Formula & Space group & Case & Functional & Remark & Result \\
\hline
NbN (niobium nitride) & #187 & vacancy-mediated Sb diffusion, substituting for N, as a complex with a vacant N site & RPBE on r2SCAN geometries & not checked against measurements; a structure wasn't relaxed in its final electronic state & solute–vacancy binding energy (positive = attractive) 0.46 eV \\
hydroxylated (0001) surface of wurtzite-type ZnO, bearing 5.6 bridging OH groups per square nanometre & - & reaction O-SnBr3* + H2O → O-SnBr2(OH)* + HBr (co-reactant's ligand exchange; following O-H* + SnBr4 → O-SnBr3* + HBr; the grafted Sn is bonded to one O and one OH of the surface), surface cell area 1.08 nm² & r2SCAN+rVV10 & other bonds change too; the polar slab has an unscreened field; the reference surface relaxed to a lower form & ZPE(separated products) − ZPE(separated reactants) -0.01 eV \\
a-Ga-Zn-O (cation ratio Ga:Zn = 1:1) & - & Zn atom (bonded to 4 O; 3.02 Å from the defect) at an O vacancy holding one H (charge -1; as H on metal; the missing O was bonded to 2 Ga and 1 Zn; nearest metals Ga at 1.4 Å, Ga at 2.0 Å, Zn at 2.0 Å, Ga at 3.3 Å and Ga at 3.5 Å) & DFT (r2SCAN) & not checked against measurements; a learned potential made the glass; metals trap two of the electrons; includes a lasting rearrangement of the glass; without the cell's charged background, about 0.2 eV higher per unit of positive charge; with the core hole its sign may differ & initial-state Zn 1s core-level binding energy shift relative to the Zn average in the defect-free film -0.03 eV; Zn 1s binding energy shift in the initial-state approximation, relative to the same atom without the defect 0.06 eV \\
wurtzite GaN & P63mc & Fe on Ga's site next to interstitial F, net spin 4 μB at charge 0 and 5 μB at charge -1 & HISS & the same atoms are lower as another defect; such values missed their lab check & emission bandwidth at 0 K for electron capture by a center of charge 0 0.53 eV \\
cubic diamond (C) & - & point defect Pt$_{C}$, charge -2, spin 1, about C3v symmetry, nucleus: C with 4 C at 1.52 to 1.55 Å, 3.94 Å from the atom with the most spin, mean of 6 alike & r2SCAN on HSE06 geometries & the ground state is unsure & atomic spin population (Voronoi partitioning) 0.030 electrons \\
Ru2Al3 & I4/mmm & K migration by the vacancy mechanism, on Al's site, paired with a vacancy of Al & DFT (r2SCAN) & - & net atomic charge of K from Bader analysis, lowest-energy state 0.48 e; magnetic moment of K in the lowest-energy state 0 μ_B; ΔV$_{rel}$ (ground state) 4.2 Å³; shortest K–Ru interatomic distance in the most stable configuration 2.55 Å; shortest K–Al interatomic distance in the most stable configuration 2.69 Å \\
reaction Ru(chd)(CO)3* → Ru(CO)3* + chd* on Ru(0001) precovered with 7.5 CO per nm² & - & 1.59 nm² cell, chd: 1,3-cyclohexadiene & r2SCAN+rVV10//rev-vdW-DF2 & the same calculation in rev-vdW-DF2 missed its lab check on clean surfaces' barriers; the barrier may be too high, as the path starts above the reactants' lowest state; the path may rise further; only an estimate, as no saddle converged & forward activation barrier from the adsorbed reactant 2.64 eV; energy of the activated complex relative to the reactant in the gas phase -1.37 eV \\
Ge & - & point defect Au$_{Ge}$, at the measured lattice, charge -2, spin 1/2, about Cs symmetry, nucleus: Ge with 4 Ge at 2.45 to 2.46 Å, 7.94 Å from the atom with the most spin, mean of 2 alike & PBEsol on HSE06 geometries & not a gapped ground state in this method; sensitive to the k-mesh; the isotropic part lacks core polarization & ⁷³Ge Fermi contact hyperfine interaction -5.70 MHz; ⁷³Ge axial hyperfine parameter b (defined by A∥ = a + 2b) -0.99 MHz \\
extra Ti atom in amorphous fluorosilicate glass (SiOF) with 7% F & - & charge q = +2, E$_{F}$ − E$_{VBM}$ = E$_{g}$/2, mean of the per-cell minimum-energy sites & r2SCAN+rVV10 on r2SCAN geometries & not checked against measurements; the glass is a bond-switching model & solution energy relative to bulk Ti 1.24 eV; solution energy relative to an isolated Ti atom -3.63 eV \\
reaction CH$_{3}$* + O* → CH$_{2}$* + OH* on the Ir(100) surface & - & - & r2SCAN+rVV10//rev-vdW-DF2 & the same calculation in rev-vdW-DF2 missed its lab check; a lower minimum lies just before the saddle & E$_{TS}$ − E$_{IS}$, with the reactants adsorbed separately as the initial state 0.83 eV \\
wurtzite GaN with In on 8.33% of the cation sites & - & (0001) film at +3% biaxial strain, one quasi-random Ga44In4N48 cell, uniform polarization reversal through the layered hexagonal structure & DFT (LDA) & the same calculation in r2SCAN+rVV10 missed its lab check; real films switch at far lower fields & intrinsic coercive field from max. dE/dP along the path, forward switching 34.3 MV/cm; backward-switching intrinsic E$_{c}$, from the steepest gradient of the energy–polarization path 34.3 MV/cm \\
one additional N atom incorporated in an amorphous Ta$_{50}$Si$_{20}$N$_{30}$ matrix & - & in one cell, at the most stable site, with nearby atoms Si 1.72, Ta 2.03, Ta 2.15, Ta 2.16 Å away & DFT (r2SCAN) & a learned potential made the glass & ω$_{min}$ of the three N vibrational modes in the frozen-host approximation 373 1/cm; N local vibrational mode (LVM) frequency (middle of three, fixed host) 584 1/cm; highest of the three normal-mode frequencies of nitrogen in a rigid host 822 1/cm \\
amorphous mixed oxide of indium, gallium and zinc in the atomic proportions 1:4:1 & - & O atom (neighbours Ga at 1.96 Å (which has 4 O), Ga at 1.96 Å (4 O), In at 2.19 Å (5 O), Zn at 2.21 Å (5 O); 3.25 Å from the defect) at interstitial H (charge -1; as H on metal; nearest metals In at 1.8 Å, In at 3.0 Å, Ga at 3.1 Å, Ga at 3.2 Å and Ga at 3.2 Å) & LAK on r2SCAN geometries & such values missed their lab check; a learned potential made the glass; usually not the lowest form at this charge; includes a lasting rearrangement of the glass & ¹⁷O quadrupole coupling C_Q (eQV_zz/h) -3.08 MHz; EFG asymmetry parameter η 0.70 \\
amorphous SiO$_{2}$ with a monoclinic HfO$_{2}$(001) overlayer & - & Si atom (bonded to 3 O at 1.70 to 1.91 Å; 0.0 Å from the defect's centre; 1.4 Å into the amorphous SiO2 from the interface) at a regular Si atom (as a self-trapping site) (charge -2; 1.4 Å into the amorphous SiO2 from the interface) in a stack & r2SCAN ΔSCF on HSE06 geometries & atoms' shifts narrowly missed their lab check; one small model of the interface; atoms move off their sites; the frozen core made Si's shifts 12% too large in test molecules & Si 2p chemical shift from the average binding energy in the bulk-like region of the amorphous SiO$_{2}$ in the absence of the defect -2.59 eV \\
Cu at the Σ11(113)[1$\bar{1}$0] STGB in bcc Mo & - & Mo-site substitution, solute areal density 3.04 nm⁻² & PBEsol + Landauer transport & the same calculation in r2SCAN missed its lab check on pure metals' clean boundaries; may not be converged & segregation-induced change in GB specific resistance 0.225 fΩ m²; RA 1.04 fΩ m²; mean electron reflectivity 56.7 %; Landauer G/A 0.5444 ×10¹⁵ S/m² \\
ZnF$_{2}$(110) + 1 ZnF$_{2}$ unit & - & reaction Zn* + 2 F* + 2 PMe3(g) → ZnF2(PMe3)2(g) at the added Zn atom (originally bonded to 5 F), surface unit cell of 1.65 nm² & rev-vdW-DF2//r2SCAN+rVV10 & not checked against measurements & total reaction energy per atom removed 0.04 eV \\
Ag atom dissolved interstitially in amorphous AlN & - & most stable site in each amorphous cell, cell-averaged & HSE06 on r2SCAN geometries & not checked against measurements; a learned potential made the glass & (+1/-1) charge transition level above the VBM 2.44 eV \\
Si dangling bond backed by two O and one Si near the SiO$_{2}$/Si(111) interface & - & 1.4 Å into the amorphous SiO2 from interface 1, total charge -1, reaction: Si-H + H in a bond of the channel → bare Si + H2 & r2SCAN + harmonic transition-state theory & one path at one site in one model; the bonds that change differ from those named; a lower spin state wasn't relaxed; only H's modes are counted; no tunnelling; the same calculation in HSE06 missed its lab check & H/D KIE for the forward step at 125 °C 2.6; H/D KIE for the forward step at 400 °C 1.8; hydrogen-to-deuterium isotope effect on the backward reaction rate at 125 °C 2.4; hydrogen-to-deuterium isotope effect on the backward reaction rate at 400 °C 2.1 \\
reaction of adsorbed AlF with adsorbed H to give adsorbed Al and adsorbed HF on the Al/Ru-terminated (110) surface of RuAl & - & - & RPBE//rev-vdW-DF2 & the top lies below the separated reactants or products & E$_{TS}$ − E$_{IS}$, with the reactants adsorbed separately as the initial state 2.23 eV \\
Fe_4/h-BN monolayer & - & not reacted with the substrate & DFT-PBEsol & the same calculation in r2SCAN+rVV10 missed its lab check; the flat form isn't level & relative energy of the upright or heaped isomer with respect to the flat-lying isomer -0.02 eV \\
c-In$_{2}$O$_{3}$ & - & O$_{i}$–Ti$_{In}$ pair, charge +2, spin 1/2, on the In site with 6 O at a mean 2.19 Å, about C1 symmetry, nucleus: In with 6 O at 2.08 to 2.29 Å, 3.21 Å from the atom with the most spin & DD-PBE0 on HSE06 geometries & - & NQCC of ¹¹⁵In 177 MHz; atomic spin population (Voronoi partitioning) -0.001 electrons \\
amorphous InGaZnO$_{4}$ cooled from the melt at 3 K/ps & - & O atom (bonded to 2 In, 1 Ga and 1 Zn; 2.78 Å from the defect) at an O vacancy holding two H (charge 0; as two H on metals; the missing O was bonded to 2 In and 2 Zn; nearest metals In at 2.0 Å, Zn at 2.0 Å, Zn at 2.2 Å, In at 2.7 Å and Ga at 3.3 Å) & DFT (r2SCAN) & such values missed their lab check; a learned potential made the glass & ¹⁷O quadrupole coupling C_Q (eQV_zz/h) -2.94 MHz; EFG asymmetry parameter η 0.72 \\
superlattice of alternating (001) layers of rock-salt MgO and BeO & - & 2 and 1 cation planes in turn, stress-free, space group Cm, pseudocubic axes a ≤ b & r2SCAN+rVV10 & not checked against measurements; the rock-salt cell is probably only metastable; functionals give different forms of the rock-salt cell; functionals disagree on how polar it is & mean polar off-centring of magnesium along the a axis 0.092 Å; average b-axis polar displacement of magnesium atoms 0.092 Å; avg. Mg polar shift ∥ c 0.248 Å; ionic polarization calculated from formal charges 82.7 μC/cm² \\
polar orthorhombic HfO$_{2}$ (space group 29) with cation-site Li at 6.25% and compensating O vacancies on 4.69% of the O sublattice & - & stress-free, Hf$_{30}$Li$_{2}$O$_{61}$ SQS supercell, one configuration & r2SCAN+rVV10 & - & mass density ρ 9.942 g/cm^3; effective frequency of the polar phonons 278 1/cm \\
MgZnO2 (Pmc21) with F on 1.56% of the O sites (6.6×10²⁰ cm⁻³) & - & ordered alloy, periodic array of neutral dopants, site beside 2 Mg and 2 Zn, at the undoped r2SCAN lattice, site symmetry m, no spin-orbit coupling & DFT (r2SCAN) & not checked against measurements; another form is close in energy, and other methods may prefer it & dopant scattering strength for electrons 0.78 eV from the band edge at scattering vector 0.56 Å⁻¹, as rms matrix element times cell volume 96 eV Å³ \\
amorphous In-Ga-Zn oxide (In:Ga:Zn = 1:1:2) & - & In atom (bonded to 5 O; 2.80 Å from the defect) at an O vacancy holding one H (charge +1; as H on metal; the missing O was bonded to 1 In and 2 Zn; nearest metals Zn at 1.9 Å, Zn at 1.9 Å, In at 2.8 Å, Ga at 3.2 Å and Ga at 3.4 Å) & DFT (r2SCAN) & not checked against measurements; a learned potential made the glass; without the cell's charged background, about 0.2 eV higher per unit of positive charge; with the core hole its sign may differ & initial-state In 1s core-level binding energy shift relative to the In average in the defect-free film 0.36 eV; In 1s binding energy shift in the initial-state approximation, relative to the same atom without the defect 0.27 eV \\
interstitial H in non-crystalline In-Sn oxide of metal ratio In:Sn = 9:1 & - & 153-atom cell, configuration 2, Fermi energy at the conduction band edge, ½H$_{2}$ reference & DFT (r2SCAN) & a learned potential made the glass; not checked against measurements & site-minimum formation energy, charge +1 -1.72 eV; formation energy E$_{f}$ at the most favorable site for charge -1, with the -1 state restricted to the hydride 1.30 eV \\
α-cristobalite SiO$_{2}$ (101) face, 4.9 single silanols per square nanometre, after adding 2.5 HCl units per square nanometre & - & recoil ejection of H3O from the surface, kick to the intact H$_{3}$O along the outward normal, no covalent anchoring, O sitting 0.99 Å lower than the highest atom, cell area 1.63 nm², 0 K & r2SCAN molecular dynamics & not checked against measurements; it's so stretched that it may come apart & estimated outward translational kinetic energy of emitted OH$_{2}$(ClH) far from the surface, given a recoil of 1.867 eV 0.13 eV; estimated outward translational kinetic energy of emitted OH$_{2}$(ClH) far from the surface, given a recoil of 1.97 eV 0.19 eV \\
Si$_{2}$H$_{6}$* → 2 SiH$_{3}$* over Co–Si-terminated CoSi(100) bearing 4.3 PF$_{3}$ per nm² & - & 1.17 nm² surface supercell & r2SCAN+rVV10//rev-vdW-DF2 & not checked against measurements; the slab's lower magnetic state isn't used & ΔE$_{r}$ (each adsorbed species calculated separately) -1.17 eV \\
ferroelectric orthorhombic HfO$_{2}$ & - & H$_{i}$–Y$_{Hf}$ pair, lowest-energy configuration for each charge state & hybrid DFT (HSE06) & not checked against measurements & (0/-2) charge transition level above the VBM 4.08 eV; rate of change with pressure of E$_{T}$ − E$_{V}$ for the (0/-2) level 6 meV/GPa; d[E$_{C}$ − ε(0/-2)]/dP 3 meV/GPa \\
amorphous In-Zn oxide (In:Zn = 1:1) & - & In atom (bonded to 6 O at 2.09 to 2.51 Å), defect-free, quenched sample 5 & LAK on r2SCAN geometries & such values missed their lab check, which had only other elements; a learned potential made the glass & C_Q (e²qQ/h) of ¹¹⁵In 243 MHz \\
MnCl2(10-14) & - & reaction Mn(C2H5)2* → Mn vacancy + Mn(C2H5)2(g) at a top Mn atom (originally bonded to 5 Cl), 1.58 nm² cell & HSE06-D3(BJ)//r2SCAN+rVV10 & not checked against measurements; a state may be metastable & ΔE$_{des}$ of the etch product 2.24 eV \\